DFT results

Crystal & Symmetry & System & Theory & Remark & min. Al-As distance at max. stress (neighbors defined at zero strain) [Å] & Longest Al-As distance at maximum stress among pairs that are neighbours in the undeformed lattice [Å] \\
\hline
aluminum arsenide & No. 216 & uniaxial tension along [100] superimposed on a constant hydrostatic pressure of 8 GPa, other stress components relaxed, stress and strain relative to the hydrostatic state & r2SCAN & past the first instability in r2SCAN & 2.54 & 2.54 \\